Computed values

Compound & System & Theory & Remark & Vertical excitation energy from the defect level to the CBM, initial charge state +2 [eV] \\
\hline
monoclinic Ga$_{2}$O$_{3}$ & Ga self-interstitial, spin magnetic moments of 0 and 1 μB in charge states +3 and +2, respectively & HISS & one charge is never the lowest (negative U); such values missed their lab check & 2.81 \\